- K$_2$Al$_2$Sb$_2$O$_7$ (P-3m1, No. 164): DFT-r2SCAN bulk modulus K 52 GPa
- Ca$_2$AlNbO$_6$ (P2$_1$/c, No. 14): DFT-HSE06 computed min. direct gap 5.25 eV, theoretical density 4.46 g/cc, E$_{hull}$ (compound itself excluded from the hull) -12 meV atom⁻¹
- TlIrTeBr$_2$ (C2/m, No. 12): r²SCAN+rVV10 theoretical density 8.26 g/cc, cohesive energy of the solid 3.62 eV atom⁻¹
- Cs2Hf2O5 (C2/m): DD-r²SCANH with spin-orbit coupling lowest direct band-to-band transition energy minus band gap in DD-r2SCANH 0.00 eV